Computed values

formula & case & functional & remark & ΔΦBn (top interface, vs. stoichiometric interface) [eV] \\
\hline
a shorted capacitor of polar (Pca21) Hf0.5Zr0.5O2 (001) between W(110) electrodes & 8 cation planes thick, ordered alloy, bcc W strained to fit the film, abrupt single-domain model, polarization counted from cubic fluorite, with Y in place of all the outermost cations and 1/2 O removed for each outermost cation at its top interface, polarized toward the top interface & r²SCAN+rVV10 & not checked against measurements & -1.00 \\